{"compound": "N2 Ti1 W1", "space_group": "#156", "system": "neutral missing N atom (VN) (next to 4 Ti), 32-atom simulation cell", "method": "HSE03", "density of electronic states g(E) within roughly 0.4 eV on either side of the Fermi level [states/eV per atom]": 0.471}
{"compound": "Ca1 Ga1 Pt1", "space_group": "#187", "method": "r²SCAN+SOC", "density of electronic states g(E) within roughly 0.4 eV on either side of the Fermi level [states/eV per atom]": 0.524}